Calculated properties

1. ordered Ba0.4Ca0.6O (space group R-3m): r²SCAN volume 16.3 Å³ per atom
2. Ga5Fe3O12 (space group Pm): HSE calculated band gap 3.78 eV
3. ordered NbAs0.5P0.5 (space group Pmn21), (101) surface plane: GGA-PBEsol surface energy 1.75 J/m²
4. AlSi3C3N (space group R3m), (01-12) surface: r²SCAN (remark: may be polar) surface energy 3.47 J/m²
5. Ga5C (space group C2): r²SCAN energy of formation 0.03 eV per atom
6. Mn2Pd2ZnGa (space group P4/mmm): r²SCAN energy of formation -0.42 eV per atom
7. Hf2WO7 (space group P21): r2SCAN+rVV10 density 9.18 g/cm³, energy above competing phases 35 meV/atom, cohesive energy 7.39 eV/atom
8. Fe2(SO4)2(OH)2·7H2O (space group P1): r2SCAN+U+rVV10 net moment 0.00 μB per atom
9. InSn2Bi (space group Pmmn), (110) surface: r2SCAN+rVV10 surface energy 0.63 J/m²
10. Al4AgGeSb3 (space group P-43m): r2SCAN+D4 energy of formation -0.06 eV per atom
11. Ga3Cr4V2N3 (space group Cmcm): r²SCAN bulk modulus 148 GPa
12. GaMnIr2 (space group P4/mmm): GGA-PBEsol net moment 0.00 μB per atom